Simulation summary

When monoclinic GaTe [C2/m, monoclinic] (gap: HSE06, wavelength: 589, thickness: 500) is calculated with an independent-particle absorption spectrum (r2SCAN+rVV10, shifted to HSE06's gap), the calculated offset of the absorption edge above E_g is 0.30 eV, the polarization anisotropy of the absorption onset is 0.50 eV, the α at λ = 589 nm is 2.70 per μm, the maximum theoretical power conversion efficiency (PCE) of a solar absorber layer 500 nm thick is 22.1 %, the refractive index at 589 nm is 3.48 and the refractive-index anisotropy at 589 nm is 0.147.
When K4MgMoN4 [I222] (gap: HSE06, wavelength: 589, thickness: 500) is calculated with an independent-particle absorption spectrum (PBEsol, shifted to HSE06's gap), the calculated offset of the absorption edge above E_g is 0.11 eV, the refractive index at 589 nm is 2.22 and the refractive-index anisotropy at 589 nm is 0.263.
When Li2SnAs2 [Cmc21, orthorhombic] (gap: own, wavelength: 589, thickness: 500) is calculated with DFT (r2SCAN), the calculated offset of the absorption edge above E_g is 0.29 eV and the calculated Kane energy parameter of the lowest vertical band-to-band transition is 0.00 eV.
When Li11Si6As5Te22 [C2, monoclinic] (gap: HSE06, wavelength: 589, thickness: 30) is calculated with an independent-particle absorption spectrum (r2SCAN+rVV10, shifted to HSE06's gap), the calculated offset of the absorption edge above E_g is 0.17 eV, the refractive index at 589 nm is 5.28 and the refractive-index anisotropy at 589 nm is 1.347.